Mo$_{2}$NiGa (F$\bar{4}$3m)
functional: r2SCAN
volume: 14.2 Å³ per atom